[r²SCAN on HSE06 geometries] diamond (carbon), Ge_C–V_C pair, charge 0, spin 1, about D3d symmetry, nucleus: C with 3 C at 1.51 to 1.53 Å and 1 Ge at 2.02 Å, with the most spin, mean of 6 alike (remark: in a test radical the isotropic part was over 25% off the all-electron value): isotropic ¹³C hyperfine coupling constant = 47.9 MHz, dipolar part of the ¹³C hyperfine interaction, (A∥ − A_iso)/2 = 13.5 MHz
[PBEsol on HSE06 geometries] 4H-SiC [P63mc], Pt on Si's site, 4H polytype, charge 0, spin 1, on the hexagonal site of Si, about Cs symmetry, nucleus: C with 3 Si at 1.85 to 1.86 Å and 1 Pt at 2.06 Å, 2.06 Å from the atom with the most spin (remark: the ground state is unsure): isotropic ¹³C hyperfine coupling constant = 10.3 MHz, dipolar part of the ¹³C hyperfine interaction, (A∥ − A_iso)/2 = 9.14 MHz, net spin within the atom's Voronoi cell = 0.239 electrons
[DFT-HSE06] alpha-aluminum oxide [R-3c], C_O–F_O pair, charge +1, spin 1, about C1 symmetry, nucleus: C with 4 Al at 1.93 to 2.10 Å, part of the defect and with the most spin (remark: the ground state is unsure): isotropic ¹³C hyperfine coupling constant = 20.2 MHz, dipolar part of the ¹³C hyperfine interaction, (A∥ − A_iso)/2 = -34.6 MHz, net spin within the atom's Voronoi cell = 1.423 electrons, atomic s spin population ρ_s (PAW sphere) = 0.032 electrons, local p-channel spin population (PAW-sphere projection) = 0.753 electrons